DFT results

According to ωB97M-V//r²SCAN+rVV10, the ligand transfer F* + SiCl4 → Cl* + SiFCl3, which hands Cl to a top Zr atom (originally bonded to 5 F and 3 O; already with 1 Cl in place of as many F) on F-terminated m-ZrO$_2$($\bar{1}$11) (18.0 F nm⁻²) (surface unit cell of 1.33 nm²) (remark: r2SCAN+rVV10 missed its lab check on barriers; a higher saddle may lie on the way; the product has a lower form; the starting surface has a lower form; the surface is metastable, as it has a lower form) has an overall barrier (largest rise from any state to a later one, desorption included) of 1.69 eV. According to r²SCAN+rVV10, the reaction O-H* + SiH(NMe2)3 → O-SiH(NMe2)2* + HNMe2 (first ligand exchange) on hydroxylated monoclinic HfO2(001), with 7.6 bridging OH per nm² (1.06 nm² cell) (remark: this method missed its lab check on barriers; the path ends above the lowest product, and the step's own rise may be far lower) has an overall barrier (largest rise from any state to a later one, desorption included) of 1.35 eV. At the ωB97M-V//r²SCAN+rVV10 level, the ligand transfer F* + SiHCl(CH3)2 → Cl* + SiHF(CH3)2, which hands Cl to a top Ga atom (originally bonded to 6 F) on GaF3(01-12) at its sixfold site (2.01 nm² cell) (remark: r2SCAN+rVV10 missed its lab check on barriers; a lower path may exist; a more strongly bound state lies off this path) shows an overall barrier (largest rise from any state to a later one, desorption included) of 1.33 eV. According to HSE06-D3(BJ)//r²SCAN+rVV10 with a ωB97M-V cluster correction, the reaction O-Al(OiPr)2* + H2O → O-Al(OH)(OiPr)* + iPrOH (co-reactant's ligand exchange; following O-H* + Al(OiPr)3 → O-Al(OiPr)2* + iPrOH; the grafted Al is bonded to one O and one OH of the surface) on α-cristobalite SiO2(101) with 4.9 single silanols per nm² (1.63 nm² cell) (remark: r2SCAN+rVV10 missed its lab check on barriers; the path ends above the lowest product, and the step's own rise may be far lower) has an overall barrier (largest rise from any state to a later one, desorption included) of 2.13 eV. At the r²SCAN+rVV10 on rescaled rev-vdW-DF2 geometries level, inward diffusion of S at the Si-terminated hexagonal MoSi2(10-11) surface (1.4 S atoms/nm², from its most stable site on the surface to that up to 2.15 Å deep) (remark: not checked against measurements; the saddle leads to a state with a displaced host atom) shows an overall barrier (without zero-point energy) of 5.69 eV. At the RPBE//r²SCAN+rVV10 level, the etch step *OH + *OH → *O + H2O(g) (H2O forming from OH and a neighbouring OH; once the site has reacted with 2 HF) on rutile-structured GeO$_2$ (110) surface without adsorbates (1.07 nm² supercell) (remark: not checked against measurements; a better way to the gas may need less; sensitive to the slab's thickness; the initial surface may have a lower form) shows an overall barrier (largest rise from any state to a later one, desorption included) of 2.14 eV. At the BEEF-vdW on rescaled rev-vdW-DF2 geometries level, O migration at Ru(0001) (toward the bulk) (θ_O = 10.5 nm⁻² (6 atoms/cell), least-bound adatom, IS: lowest on-surface minimum, FS: lowest subsurface minimum at depth ≤ 2.15 Å, rest of the adlayer still adsorbed) (remark: not checked against measurements) shows an overall barrier (without zero-point energy) of 3.63 eV. At the RPBE//r²SCAN+rVV10 level, the ligand transfer F* + SiHCl(CH3)2 → Cl* + SiHF(CH3)2, which hands Cl to a top Ga atom (originally bonded to 3 N and 3 F) on GaN (0001) slab carrying 0.75 F per top Ga (surface unit cell of 1.40 nm²) (remark: r2SCAN+rVV10 missed its lab check on barriers; a barrierless path may exist; a higher saddle may lie on the way; a more strongly bound state lies off this path; other bonds change too; the polar slab has an unscreened field) shows an overall barrier (largest rise from any state to a later one, desorption included) of 0.90 eV. According to BEEF-vdW on rescaled rev-vdW-DF2 geometries, inward diffusion of N at the Si-terminated IrSi(011) surface (axes b < a < c, the most weakly bound atom of an adsorbed layer of 5.1 N atoms/nm² (4 per cell), with the others left on the surface, from its most stable site on the surface to that up to 2.15 Å deep) (remark: not checked against measurements; the layer reconstructs the surface, and other reconstructions may be lower; metastable, as a structure with two adatoms bonded lies lower; a whole plane shifted sideways, so it may depend on the slab's size; the saddle leads to a state with another adatom moved) has an overall barrier (without zero-point energy) of 2.56 eV. At the RPBE on rescaled rev-vdW-DF2 geometries level, H diffusion into the Co/Si-terminated CoSi$_2$(110) surface (adsorbed hydrogen at 9.9 atoms per nm² (8 per cell), only the most loosely bound atom below the surface, moving from its most favorable site at most 2.15 Å deep to the most favorable one between 2.15 and 4.3 Å deep) (remark: not checked against measurements) shows an overall barrier (without zero-point energy) of 0.24 eV. At the HSE06-D3(BJ)//r²SCAN+rVV10 level, the ligand transfer F* + SiCl2(CH3)2 → Cl* + SiFCl(CH3)2, which hands Cl to a top Ga atom (originally bonded to 3 F and 2 O) on fluorinated β-Ga2O3(010), with 11.6 F per nm² (1.37 nm² cell) (remark: r2SCAN+rVV10 missed its lab check on barriers; a more strongly bound state lies off this path; the ligand ends on another atom; the surface is metastable, as it has a lower form) shows an overall barrier (largest rise from any state to a later one, desorption included) of 0.38 eV. According to rev-vdW-DF2, F out-diffusion at Al-terminated NiAl(100) (surface coverage of 4.5 F atoms per nm², 3 per supercell, most weakly adsorbed atom going from its most favorable site no deeper than 2.15 Å to its most favorable surface site, the rest left on the surface) (remark: not checked against measurements; metastable, as a structure with another adatom moved lies lower; a lower minimum on the inner side makes the barrier from there higher; the saddle leads to a state with another adatom moved) has an overall barrier (without zero-point energy) of 0.68 eV, a zero-point correction to the barrier of -0.03 eV and a rate prefactor (300 °C) of 8.4e+12 s⁻¹. According to rev-vdW-DF2, outdiffusion of atomic oxygen at the nickel/silicon-terminated NiSi(010) surface (b < a < c setting, 1.7 O/nm², from the most stable site 2.15–4.3 Å deep to the most stable site within 2.15 Å of the surface) (remark: not checked against measurements; metastable, as a structure with a displaced host atom lies lower; the saddle leads to a state with a displaced host atom) has an overall barrier (without zero-point energy) of 0.22 eV. According to RPBE//r²SCAN+rVV10, the reaction O-H* + O-Mg(OH)* → (O)2Mg* + H2O (condensation; following O-H* + MgCp2 → O-Mg(C5H5)* + CpH and then O-Mg(C5H5)* + H2O → O-Mg(OH)* + CpH; the grafted Mg is bonded to one O and two OH of the surface) on hydroxylated MgO(111), with 13.1 bridging OH per nm² (0.91 nm² surface cell) (remark: not checked against measurements; other bonds change too; the saddle may be that of another motion) has an overall barrier (largest rise from any state to a later one, desorption included) of 1.97 eV. At the RPBE//r²SCAN+rVV10 level, the ligand transfer F* + B(OCH3)3 → OCH3* + BF(OCH3)2, which hands OCH3 to a top La atom (originally bonded to 9 F) on LaF$_3$(0001) (surface unit cell of 1.33 nm²) (remark: r2SCAN+rVV10 missed its lab check on barriers; a higher saddle may lie on the way; a lower path may exist; other bonds change too; the saddle covers only a later part of the step) shows an overall barrier (largest rise from any state to a later one, desorption included) of 1.39 eV. According to RPBE//r²SCAN+rVV10, the ligand transfer F* + HCl → Cl* + HF, which hands Cl to a top Sc atom (originally bonded to 6 F) on ScF3(100) at its sixfold site (1.62 nm² cell) (remark: r2SCAN+rVV10 missed its lab check on barriers; a barrierless path may exist; a higher saddle may lie on the way; a lower path may exist; a more strongly bound state lies off this path) has an overall barrier (largest rise from any state to a later one, desorption included) of 0.74 eV.